Co2NiGa3 [P4/mmm], (110) surface, 3.9 Å film / r2SCAN meta-GGA / mean nearest-neighbour (NN) spacing 2.466 angstrom / slab thickness between the outermost nuclei 2.354 angstrom / minimum interatomic distance 2.412 angstrom
Ta2SrBa3O9 [P-3m1, no. 164], C-for-O substitution (6-fold site), x_C = 11.1% / r2SCAN meta-GGA (remark: doubtful: differences from other cells or methods may come from unequal k-meshes, smearings or other settings) / largest on-site spin moment 1.246 μ_B
Ga4In2As5Sb [C2, no. 5], neutral Ga vacancy (next to 3 As and 1 Sb), 24-atom supercell / HSE06 hybrid DFT / computed HOMO-LUMO energy gap ΔEHL 0.000 eV
TaTiSi [P31m, no. 157], Ge-for-Si substitution (6-fold site), 1/9 substitution / r2SCAN meta-GGA / lattice parameter along the a axis 6.782 angstrom / c 3.550 angstrom / average distance from the impurity site to the 6 nearest atoms 2.494 angstrom / per-atom volume change ΔV/V0 0.455 %
YGa4 [Imma] / r2SCAN meta-GGA (remark: doubtful) / DOS near EF (about ±0.2 eV) 0.299 states/eV per atom
(100)-oriented Ga2In3Te3Se2 surface [I4/mmm, no. 139], 8.3-Å-thick slab / HSE06 hybrid DFT (remark: doubtful: it includes the strain energy of another functional's geometry) / surface formation energy 0.01 J m⁻²
GaInS2Se [Cmc21, no. 36] / SCAN+rVV10 / harmonic mean of the directional hole effective masses 0.902 m0
Ni2SiO4 [Fd-3m, no. 227], B-for-Ni substitution, 1/8 substitution / vdW-DF (remark: doubtful: it includes the strain energy of another functional's geometry) / ΔE_sub -0.62 eV
Al2Ga3In3Sb8 [Cm, no. 8], Si-for-Ga substitution (site 1 of 3), 1/9 substitution / r2SCAN meta-GGA (remark: doubtful) / ΔE_sub 1.35 eV
Ta2Si [I4/mcm], Fe substituting for Si, 1 in 8 / r2SCAN meta-GGA / ΔE_sub 1.18 eV
Ca4PdO6 [R-3c], N substituting for O, 1 in 24 / r2SCAN+D3(BJ)-ATM / computed largest spacing between adjacent energy levels near the Fermi level 1.295 eV / computed HOMO-LUMO energy gap ΔEHL 1.295 eV
LuBiO4 [P2/c], (001) surface, 5.4 Å film / HSE06 hybrid DFT / computed band-gap energy 2.74 eV